We ran r²SCAN+rVV10 on a neutral O vacancy (3-fold site) in BaNiSe2O8 in R-3 (36-atom cell) and found that its total spin moment per cell is 6 μ_B and its largest local spin magnetic moment μ_spin is 1.701 μ_B.
We ran PET-OMAD-S (machine-learned potential) on SrAgAl3Ga3 in P4mm and found that its bulk modulus B_0 is 61 GPa.
We ran PET-OMat-S (machine-learned potential) on monoclinic Zn2Zr4S in C2/m, #12 and found that its mean atomic volume is 19.6 Å³/atom.
We ran hybrid DFT (HSE06) on a substitutional manganese impurity at the copper site (MnCu) in orthorhombic CuSrO2 (site fraction 1/8) (remark: doubtful: it includes the strain energy of another functional's geometry) and found that its energy of substitution is -5.14 eV.
When the (10-10) face of hexagonal CoO in P63mc, #186 (t_film = 14.9 Å) is calculated with DFT (r2SCAN) (remark: not the ground state), the magnetic moment is 1.43 μB per atom.
When the (11-20) face of rhombohedral AlZn3Sc4 in R-3m, #166 (t_film = 7.0 Å) is calculated with DFT (PBEsol), the specific surface energy is 1.46 J m⁻².
When a substitutional chlorine impurity at the sulfur site (ClS) (site 2 of 2) in triclinic Sc6Ge2PS3 in P-1, #2 (site fraction 1/9) is calculated with DFT (r2SCAN), the density of states within about 0.4 eV of the Fermi energy is 0.264 states/eV per atom.
When a neutral monovacancy (VHg) in beta-Hg (32 atoms per supercell, pure elements as reference) is calculated with HSE12s (remark: doubtful: it includes the strain energy of another functional's geometry), the ΔE_f is -0.04 eV.
When the (11-20) face of trigonal AlAgSe2 in P3m1, #156 (t_film = 7.4 Å) is calculated with DFT (PBEsol), the VBM depth below vacuum is 5.72 eV.
We ran BEEF-vdW on a substitutional niobium impurity at the aluminum site (NbAl) (next to 8 Al and 4 Ti) in r-Al2Ti (site fraction 1/16) (remark: doubtful: it includes the strain energy of another functional's geometry) and found that its energy of substitution is 0.74 eV.
We ran r²SCAN+rVV10 on a neutral chlorine monovacancy (VCl) in monoclinic Mn2SCl2 in C2/m, #12 (30-atom simulation cell) and found that its calculated largest spacing between adjacent energy levels near the Fermi level is 2.196 eV and its calculated ε(lowest unoccupied) − ε(highest occupied) is 0.000 eV.
We ran HISS on a substitutional palladium impurity at the platinum site (PdPt) (next to 12 Pt) in rhombohedral Pt3Ru2 in R-3m, #166 (site fraction 1/21) and found that its density of states within about 0.4 eV of the Fermi energy is 0.772 states/eV per atom.